Calculated properties

ωB97M-V//ωB97X-D3(BJ) run on removal of one neutral fluorine atom from gaseous ReF6⁻ to leave ReF5⁻ (remark: not checked against measurements) finished: dissociation energy at 0 K = 4.95 eV
ωB97M-V//ωB97X-D3(BJ) run on gas-phase dissociation CH3CO⁺ → CH2=C=O + H⁺, parent molecule: acetyl radical (remark: not checked against measurements) finished: dissociation energy at 0 K = 8.30 eV
ωB97M-V//ωB97X-D3(BJ) run on gas-phase dissociation Pd(acac)⁺ → Pd + acac⁺ (rearranged), acac: acetylacetonato (remark: not checked against measurements) finished: dissociation energy at 0 K = 3.01 eV
ωB97M-V//ωB97X-D3(BJ) run on gas-phase dissociation Ga(OiPr)⁺ → Ga + OiPr⁺ (rearranged) (remark: not checked against measurements) finished: dissociation energy at 0 K = 0.81 eV
ωB97M-V//ωB97X-D3(BJ) run on reaction IrH(PF3)2⁺(g) → Ir(PF3)2(g) + H⁺(g) (remark: not checked against measurements) finished: dissociation energy at 0 K = 8.85 eV
ωB97M-V//ωB97X-D3(BJ) run on the gas-phase dissociation GaH2(NHtBu)⁺ → GaH2⁺ + NHtBu (remark: not checked against measurements) finished: dissociation energy at 0 K = 2.54 eV
ωB97M-V//ωB97X-D3(BJ) run on gas-phase dissociation Fe(dmbd)(CO)2⁺ → Fe(CO)2 + dmbd⁺, dmbd: 2,3-dimethylbutadiene (remark: not checked against measurements; a ground state's spin is unsure) finished: dissociation energy at 0 K = 3.89 eV
ωB97M-V//ωB97X-D3(BJ) run on gas-phase elimination of an atomic chlorine anion from NbF3Cl2⁻ to leave NbF3Cl (remark: not checked against measurements) finished: dissociation energy at 0 K = 2.66 eV
ωB97M-V//ωB97X-D3(BJ) run on gas-phase dissociation GeCl3(OSiMe3)⁺ → GeCl3 + OSiMe3⁺ (rearranged) (remark: not checked against measurements) finished: dissociation energy at 0 K = 0.89 eV
ωB97M-V//ωB97X-D3(BJ) run on PF3⁻ loss from Cr(PF3)2⁻ to form Cr(PF3) in the gas phase (remark: not checked against measurements) finished: dissociation energy at 0 K = 2.00 eV
ωB97M-V//ωB97X-D3(BJ) run on gas-phase dissociation InBr3(PMe3)⁺ (in loosely held pieces) → InBr2(PMe3) + Br⁺ (remark: not checked against measurements) finished: dissociation energy at 0 K = 6.41 eV
ωB97M-V//ωB97X-D3(BJ) run on loss of NCO from gas-phase BCl2(NCO)⁺ to form BCl2⁺ (remark: not checked against measurements) finished: dissociation energy at 0 K = 1.74 eV